Within DFT-r2SCAN, the strontium-fluorine pair (Sr(Hf)–F(i)) in monoclinic HfO2 (space group P21/c, No. 14) (charge state -3) (remark: such values missed their lab check) is found to have an initial-state O 1s binding-energy shift from the perfect crystal (one atom 3.0 Å from the defect's centre, the higher in value of 2 sorts there) of -0.43 eV, an initial-state O 1s binding-energy shift from the perfect crystal (one atom 3.2 Å from the defect's centre) of -0.95 eV, an initial-state O 1s binding-energy shift from the perfect crystal (one atom 3.3 Å from the defect's centre) of -0.63 eV, an initial-state O 1s binding-energy shift from the perfect crystal (one atom 3.4 Å from the defect's centre) of -0.88 eV, an initial-state O 1s binding-energy shift from the perfect crystal (one atom 3.6 Å from the defect's centre) of -0.73 eV and an initial-state O 1s binding-energy shift from the perfect crystal (one atom 3.7 Å from the defect's centre) of -0.98 eV. Hf on La's site next to interstitial H in hexagonal La2O3 (space group P-3m1) (charge 0, on the O site with 4 La at 2.37 to 2.45 Å) was studied in DFT-r2SCAN (remark: such values missed their lab check), where its initial-state O 1s binding-energy shift from the perfect crystal (one atom 1.2 Å from the defect's centre) equals 0.18 eV, its initial-state O 1s binding-energy shift from the perfect crystal (one atom 2.0 Å from the defect's centre) equals -0.32 eV, its initial-state O 1s binding-energy shift from the perfect crystal (mean over 2 atoms 2.8 Å from the defect's centre) equals 0.20 eV, its initial-state O 1s binding-energy shift from the perfect crystal (mean over 2 atoms 3.1 Å from the defect's centre) equals 0.01 eV, its initial-state O 1s binding-energy shift from the perfect crystal (mean over 2 atoms 3.6 Å from the defect's centre) equals 0.30 eV and its initial-state O 1s binding-energy shift from the perfect crystal (one atom 4.3 Å from the defect's centre) equals 0.33 eV. The carbon-tungsten pair (CO–WHf) in ordered Hf0.5Zr0.5O2 (space group Pc, No. 7) (polar orthorhombic phase, alternating Hf/Zr (001) layers, charge state -2, O site coordinated by 2 Hf (2.13–2.25 Å) and 2 Zr (2.13–2.26 Å)) was studied in DFT-r2SCAN (remark: such values missed their lab check), where its initial-state O 1s binding-energy shift from the perfect crystal (one atom 3.2 Å from the defect's centre, the lower in value of 2 sorts there) equals -0.39 eV, its initial-state O 1s binding-energy shift from the perfect crystal (one atom 3.2 Å from the defect's centre, the higher in value of 2 sorts there) equals -0.29 eV, its initial-state O 1s binding-energy shift from the perfect crystal (one atom 3.4 Å from the defect's centre) equals -0.25 eV and its initial-state O 1s binding-energy shift from the perfect crystal (one atom 3.6 Å from the defect's centre) equals -0.32 eV. Within DFT-r2SCAN, the hafnium-oxygen pair (Hf(Zr)–O(i)) in baddeleyite (ZrO2) (charge state +2) (remark: such values missed their lab check) is found to have an initial-state O 1s binding-energy shift from the perfect crystal (one atom 4.3 Å from the defect's centre) of 0.56 eV and an initial-state O 1s binding-energy shift from the perfect crystal (one atom 5.1 Å from the defect's centre) of 0.52 eV. Within DFT-r2SCAN, Si on Y's site next to Zr on Y's site in cubic Y2O3 (space group Ia-3) (charge 0, on the Y site with 6 O at 2.25 to 2.33 Å) (remark: such values missed their lab check) is found to have an initial-state O 1s binding-energy shift from the perfect crystal (one atom 2.0 Å from the defect's centre) of -0.09 eV, an initial-state O 1s binding-energy shift from the perfect crystal (one atom 2.1 Å from the defect's centre, the lower in value of 2 sorts there) of 0.70 eV, an initial-state O 1s binding-energy shift from the perfect crystal (one atom 2.1 Å from the defect's centre, the higher in value of 2 sorts there) of 0.78 eV, an initial-state O 1s binding-energy shift from the perfect crystal (one atom 2.2 Å from the defect's centre) of -0.30 eV, an initial-state O 1s binding-energy shift from the perfect crystal (one atom 2.6 Å from the defect's centre) of 0.75 eV and an initial-state O 1s binding-energy shift from the perfect crystal (one atom 3.0 Å from the defect's centre) of -0.63 eV.